Simulation summary

1. neutral N atom interacting with a neutral Bi atom in vacuum, lowest electronic state found, head-on collision, vs. center-of-mass energy: scalar-relativistic MP2 (remark: not checked against measurements; lacks spin-orbit coupling, which matters here) distance of closest approach (at 1 eV) 1.531 Å, distance of closest approach (at 3 eV) 1.479 Å, distance of closest approach (at 10 eV) 1.361 Å, distance of closest approach (at 30 eV) 1.189 Å, distance of closest approach (at 100 eV) 0.944 Å, distance of closest approach (at 300 eV) 0.711 Å
2. an isolated pair of neutral Zn and La atoms, lowest electronic state found, head-on collision, by centre-of-mass energy: scalar-relativistic LDA (remark: not checked against measurements) distance of closest approach (at 1000 eV) 0.649 Å, distance of closest approach (at 3000 eV) 0.4625 Å
3. neutral Ca atom interacting with a neutral As atom in vacuum, lowest electronic state found, head-on collision, vs. center-of-mass energy: scalar-relativistic Hartree-Fock (remark: not checked against measurements) distance of closest approach (at 1 eV) 2.302 Å, distance of closest approach (at 3 eV) 2.071 Å, distance of closest approach (at 10 eV) 1.687 Å, distance of closest approach (at 30 eV) 1.353 Å, distance of closest approach (at 100 eV) 1.044 Å, distance of closest approach (at 300 eV) 0.771 Å
4. an isolated pair of neutral Fe and Re atoms, lowest electronic state found, head-on collision, by centre-of-mass energy: scalar-relativistic PBE0 (remark: not checked against measurements; lacks spin-orbit coupling, which matters here) distance of closest approach (at 1 eV) 1.842 Å, distance of closest approach (at 3 eV) 1.657 Å, distance of closest approach (at 10 eV) 1.447 Å, distance of closest approach (at 30 eV) 1.263 Å, distance of closest approach (at 100 eV) 1.047 Å
5. neutral Fe atom interacting with a neutral Cd atom in vacuum, lowest electronic state found, head-on collision, vs. center-of-mass energy: scalar-relativistic ωB97M-V (remark: not checked against measurements) distance of closest approach (at 1000 eV) 0.609 Å, distance of closest approach (at 3000 eV) 0.4332 Å
6. neutral Be atom interacting with a neutral Os atom in vacuum, lowest electronic state found, head-on collision, vs. center-of-mass energy: scalar-relativistic ωB97M-V (remark: not checked against measurements) distance of closest approach (at 300 eV) 0.582 Å, distance of closest approach (at 1000 eV) 0.3894 Å, distance of closest approach (at 3000 eV) 0.2493 Å
7. neutral Te atom interacting with a neutral Ir atom in vacuum, lowest electronic state found, head-on collision, vs. center-of-mass energy: scalar-relativistic r2SCAN (remark: not checked against measurements; lacks spin-orbit coupling, which matters here) distance of closest approach (at 1 eV) 1.898 Å, distance of closest approach (at 3 eV) 1.838 Å, distance of closest approach (at 10 eV) 1.702 Å, distance of closest approach (at 30 eV) 1.515 Å, distance of closest approach (at 100 eV) 1.262 Å
8. neutral W atom interacting with a neutral Pt atom in vacuum, lowest electronic state found, head-on collision, vs. center-of-mass energy: scalar-relativistic PBE0 (remark: not checked against measurements; lacks spin-orbit coupling, which matters here) distance of closest approach (at 1 eV) 1.819 Å, distance of closest approach (at 3 eV) 1.757 Å, distance of closest approach (at 10 eV) 1.628 Å, distance of closest approach (at 30 eV) 1.452 Å, distance of closest approach (at 100 eV) 1.219 Å
9. neutral Ru atom interacting with a neutral La atom in vacuum, lowest electronic state found, head-on collision, vs. center-of-mass energy: scalar-relativistic MP2 (remark: not checked against measurements; far from CCSD(T), as second order isn't enough) distance of closest approach (at 10 eV) 1.534 Å
10. an isolated pair of neutral Ge and Pb atoms, lowest electronic state found, head-on collision, by centre-of-mass energy: scalar-relativistic LDA (remark: not checked against measurements; lacks spin-orbit coupling, which matters here) distance of closest approach (at 1 eV) 1.876 Å, distance of closest approach (at 3 eV) 1.790 Å, distance of closest approach (at 10 eV) 1.625 Å, distance of closest approach (at 30 eV) 1.416 Å, distance of closest approach (at 100 eV) 1.160 Å
11. an isolated pair of neutral F and Tl atoms, lowest electronic state found, head-on collision, by centre-of-mass energy: scalar-relativistic CCSD(T) (remark: not checked against measurements; lacks spin-orbit coupling, which matters here) distance of closest approach (at 1 eV) 1.543 Å, distance of closest approach (at 3 eV) 1.494 Å, distance of closest approach (at 10 eV) 1.380 Å, distance of closest approach (at 30 eV) 1.211 Å, distance of closest approach (at 100 eV) 0.970 Å
12. neutral Al atom interacting with a neutral Br atom in vacuum, lowest electronic state found, head-on collision, vs. center-of-mass energy: scalar-relativistic ωB97M-V (remark: not checked against measurements) distance of closest approach (at 1 eV) 1.671 Å, distance of closest approach (at 3 eV) 1.610 Å, distance of closest approach (at 10 eV) 1.466 Å, distance of closest approach (at 30 eV) 1.254 Å, distance of closest approach (at 100 eV) 0.955 Å, distance of closest approach (at 300 eV) 0.710 Å
13. neutral Rh atom interacting with a neutral Ba atom in vacuum, lowest electronic state found, head-on collision, vs. center-of-mass energy: scalar-relativistic MP2 (remark: not checked against measurements) distance of closest approach (at 30 eV) 1.435 Å, distance of closest approach (at 100 eV) 1.203 Å, distance of closest approach (at 300 eV) 0.976 Å
14. neutral Mg atom interacting with a neutral La atom in vacuum, lowest electronic state found, head-on collision, vs. center-of-mass energy: scalar-relativistic MP2 (remark: not checked against measurements) distance of closest approach (at 3000 eV) 0.3627 Å
15. neutral Mg atom interacting with a neutral Sr atom in vacuum, lowest electronic state found, head-on collision, vs. center-of-mass energy: scalar-relativistic PBE0 (remark: not checked against measurements) distance of closest approach (at 1 eV) 2.800 Å, distance of closest approach (at 3 eV) 2.291 Å, distance of closest approach (at 10 eV) 1.718 Å, distance of closest approach (at 30 eV) 1.351 Å, distance of closest approach (at 100 eV) 0.994 Å, distance of closest approach (at 300 eV) 0.717 Å
16. neutral O atom interacting with a neutral Cl atom in vacuum, lowest electronic state found, head-on collision, vs. center-of-mass energy: scalar-relativistic MP2 (remark: not checked against measurements) distance of closest approach (at 1000 eV) 0.3364 Å, distance of closest approach (at 3000 eV) 0.2049 Å
17. neutral S atom interacting with a neutral In atom in vacuum, lowest electronic state found, head-on collision, vs. center-of-mass energy: scalar-relativistic PBE0 (remark: not checked against measurements) distance of closest approach (at 1 eV) 1.758 Å, distance of closest approach (at 3 eV) 1.688 Å, distance of closest approach (at 10 eV) 1.535 Å, distance of closest approach (at 30 eV) 1.319 Å, distance of closest approach (at 100 eV) 1.037 Å, distance of closest approach (at 300 eV) 0.803 Å
18. neutral Ar atom interacting with a neutral Cu atom in vacuum, lowest electronic state found, head-on collision, vs. center-of-mass energy: scalar-relativistic MP2 (remark: not checked against measurements) distance of closest approach (at 1000 eV) 0.501 Å, distance of closest approach (at 3000 eV) 0.3333 Å
19. an isolated pair of neutral F and Sb atoms, lowest electronic state found, head-on collision, by centre-of-mass energy: scalar-relativistic LDA (remark: not checked against measurements) distance of closest approach (at 1 eV) 1.445 Å, distance of closest approach (at 3 eV) 1.403 Å, distance of closest approach (at 10 eV) 1.302 Å, distance of closest approach (at 30 eV) 1.152 Å, distance of closest approach (at 100 eV) 0.936 Å, distance of closest approach (at 300 eV) 0.701 Å
20. neutral F atom interacting with a neutral Ar atom in vacuum, lowest electronic state found, head-on collision, vs. center-of-mass energy: scalar-relativistic Hartree-Fock (remark: not checked against measurements) distance of closest approach (at 1 eV) 2.029 Å, distance of closest approach (at 3 eV) 1.709 Å, distance of closest approach (at 10 eV) 1.321 Å, distance of closest approach (at 30 eV) 1.013 Å, distance of closest approach (at 100 eV) 0.767 Å, distance of closest approach (at 300 eV) 0.572 Å
21. neutral Ni atom interacting with a neutral Bi atom in vacuum, lowest electronic state found, head-on collision, vs. center-of-mass energy: scalar-relativistic MP2 (remark: not checked against measurements; lacks spin-orbit coupling, which matters here) distance of closest approach (at 30 eV) 1.393 Å, distance of closest approach (at 100 eV) 1.144 Å, distance of closest approach (at 300 eV) 0.908 Å
22. an isolated pair of neutral Ne and Ni atoms, lowest electronic state found, head-on collision, by centre-of-mass energy: scalar-relativistic CCSD(T) (remark: not checked against measurements) distance of closest approach (at 3 eV) 1.526 Å, distance of closest approach (at 10 eV) 1.272 Å, distance of closest approach (at 30 eV) 1.060 Å, distance of closest approach (at 100 eV) 0.820 Å, distance of closest approach (at 300 eV) 0.599 Å, distance of closest approach (at 1000 eV) 0.4083 Å
23. neutral Cl atom interacting with a neutral Ba atom in vacuum, lowest electronic state found, head-on collision, vs. center-of-mass energy: scalar-relativistic ωB97M-V (remark: not checked against measurements) distance of closest approach (at 1 eV) 1.960 Å, distance of closest approach (at 3 eV) 1.884 Å, distance of closest approach (at 10 eV) 1.709 Å, distance of closest approach (at 30 eV) 1.464 Å, distance of closest approach (at 100 eV) 1.154 Å, distance of closest approach (at 300 eV) 0.858 Å
24. neutral Ar atom interacting with a neutral Ti atom in vacuum, lowest electronic state found, head-on collision, vs. center-of-mass energy: scalar-relativistic CCSD(T) (remark: not checked against measurements) distance of closest approach (at 1 eV) 2.265 Å, distance of closest approach (at 3 eV) 1.913 Å, distance of closest approach (at 10 eV) 1.587 Å, distance of closest approach (at 30 eV) 1.284 Å, distance of closest approach (at 100 eV) 0.953 Å, distance of closest approach (at 300 eV) 0.716 Å